AlMnNa2S4 (space group I-4, No. 82) by HSE06 => calculated lowest direct bandgap 1.85 eV